Simulation summary

Crystal	Symmetry	System	Functional	IP [eV]
Cu2GeS2Se	Imm2	(010) surface, 5.6 Å film	HISS	5.92